First-principles data

Formula; System; Theory; Remark; ¹⁸¹Ta anisotropic hyperfine parameter b (A∥ = a + 2b) [MHz]
alpha-alumina; Ta_Al, charge -1, spin 3/2, about C3 symmetry, nucleus: Ta with 6 O at 2.11 to 2.16 Å, part of the defect and with the most spin; r²SCAN on HSE06 geometries; "transition-metal guests' couplings missed their lab check; the orbital term is left out, and may be large; the isotropic part lacks core polarization; in a test radical the isotropic part was over 25% off the all-electron value"; -0.89
monoclinic hafnium oxide; Sr_Hf-Ta_Hf pair, charge -2, spin 1/2, about C1 symmetry, nucleus: Ta with 7 O at 1.94 to 2.29 Å, part of the defect and with the most spin; r²SCAN on HSE06 geometries; "transition-metal guests' couplings missed their lab check; the orbital term is left out, and may be large; the isotropic part lacks core polarization; in a test radical the isotropic part was over 25% off the all-electron value"; -58.6
monoclinic zirconia; La_Zr-Ta_Zr pair, charge -1, spin 1/2, about C1 symmetry, nucleus: Ta with 7 O at 1.99 to 2.25 Å, part of the defect and with the most spin; PBEsol on HSE06 geometries; "transition-metal guests' couplings missed their lab check; the orbital term is left out, and may be large; the isotropic part lacks core polarization"; -51.4